First-principles data

Within PBEsol on rescaled r2SCAN geometries, (110) cleavage of Al (aluminum) (Fm-3m, no. 225) (cut between atomic planes 1.41 Å apart) (remark: not checked against measurements) is found to have a relaxed work of separation W_sep in the 1×1 surface cell (both surfaces combined) of 2.35 J/m^2, an unrelaxed work of separation (both surfaces combined) of 2.38 J/m^2 and a maximum traction under rigid separation (estimated at the r2SCAN peak-traction opening) of 12.5 GPa.
Within r²SCAN, cleavage along a (111) plane doped with Zn at Cu sites in Cu (copper) (Fm-3m, no. 225) (4.52 Zn per nm² or 1 per 4 primitive cells of the plane, neutral cell, cut between atomic planes 2.06 Å apart) (remark: not checked against measurements) is found to have a relaxed W_sep (total for the two surfaces) of 2.94 J/m^2.